Computed values

r²SCAN predicts that the point defect B_{Ga} in wurtzite gallium nitride (overall spin moment 1 μB when the defect charge is +1, 0 μB when it is 0) (remark: one charge would lose its carrier to a band; such values missed their lab check) has a 1D effective phonon energy ħΩ, charge +1, +1/0 CCD of 33 meV, a relaxation energy in charge state 0, from the equilibrium geometry of charge state +1 of 1.23 eV, a S (q = 0, from the q = +1 geometry) of 21, a 1D effective phonon energy ħΩ, charge 0, +1/0 CCD of 55 meV and a spectral width of the emission at T = 0 K (e⁻ capture, initial q = +1) of 0.37 eV.
r2SCAN+rVV10 predicts that the band of the O-H stretch of weakly hydrogen-bonded OH bonded to Si (2 modes per cell) at the reacting site before the step O-H* + SiMe2(NMe2)2 → O-SiMe(NMe2)2* + CH4 on α-cristobalite SiO2(101) with 4.9 single silanols per nm² (1.6 nm² cell) (remark: such values missed their lab check in r2SCAN+rVV10; rough for a hydrogen-bonded group) has an anharmonic frequency (Morse estimate) of 3499 cm^-1.
rev-vdW-DF2//r2SCAN+rVV10 gives the reaction Mo(CO)6 → Mo(CO)5* + CO* on clean (110) facet of Mo (1.12 nm² supercell) (remark: not checked against measurements) a ΔE, separated reactants → adsorbed products, annealed surface of -5.30 eV.
rev-vdW-DF2//r2SCAN+rVV10 gives the reaction O-Hf(OMe)3* + H2O → O-Hf(OH)(OMe)2* + MeOH (co-reactant's ligand exchange; following O-H* + Hf(OMe)4 → O-Hf(OMe)3* + MeOH; the grafted Hf is bonded to two O of the surface) on hydroxylated monoclinic HfO2(-111), with 2.3 terminal OH and 2.3 bridging OH per nm² (1.31 nm² cell) (remark: r2SCAN+rVV10 missed its lab check on barriers; the barrier may be largely the molecule's release from another site) an activation barrier relative to the adsorbed state of 1.03 eV, an apparent activation energy (TS relative to the separated reactants) of -0.14 eV, a reverse barrier height with respect to the products in their adsorbed state of 0.26 eV and an effective energy barrier including the desorption step (largest climb from any state to any later state) of 1.31 eV.
ωB97M-V//ωB97X-D3(BJ) predicts that the gas-phase dissociation In(NMe2)2⁻ → In(NMe2)⁻ + NMe2 (remark: not checked against measurements) has a ΔE_diss(0 K) of 2.52 eV.
HSE06 on r2SCAN geometries gives an O atom (neighbours Zn at 1.92 Å (which has 4 O), In at 2.06 Å (5 O), In at 2.18 Å (6 O); 2.48 Å from the defect) at interstitial H (charge 0; as H on metal; nearest metals Zn at 1.7 Å, Zn at 1.8 Å, In at 2.4 Å, Zn at 2.5 Å and In at 3.2 Å) in amorphous InGaZnO4 (a-InGaZnO4) (remark: a learned potential made the glass; this form is never the stable one in HSE06) a s-like net spin within the atom's PAW radius of 0.003 electrons and a spin-up minus spin-down p occupancy of the atom's PAW sphere of 0.096 electrons.
r2SCAN ΔSCF on r2SCAN+rVV10 geometries gives a Cl atom (in ClF; bonded to F, and to 2 O of the surface) of reacted ClF3 (split into ClF (on O) and 2 × F (on Zr)) on hydroxylated monoclinic ZrO2(-111), with 4.5 bridging OH per nm² (coverage 0.75 per nm²) (remark: not checked against measurements; other products may be lower; less sure, as electrons probably drifted into a level that the hole pulls down) an E_B(Cl 2p3/2) − E_B(Cl 2p3/2 of Cl bonded to 3 F in gas-phase ClF3) of -4.90 eV and a final-state effect on the Cl 2p3/2 core-electron binding energy shift from Cl bonded to 3 F in gaseous ClF3 of -2.76 eV.
optB88-vdW//r2SCAN+rVV10 predicts that the reaction Mo(NtBu)2(NMe2)2 → Mo(NtBu)2(NMe2)* + NMe2* (Mo(NtBu)2(NMe2)2 = bis(tert-butylimido)bis(dimethylamido)molybdenum) at a full inhibitor layer of 3-hexyne (bound by hexyne → C6H9* + ½ H2; 3.4 per nm²) on clean (110) facet of W (1.48 nm² supercell) (remark: not checked against measurements; a higher saddle may lie on the way) has an apparent barrier (transition state vs. separated reactants) of 3.13 eV and an inhibitor-induced shift in transition-state energy (inhibited minus uninhibited surface, each at its best site) of 7.92 eV.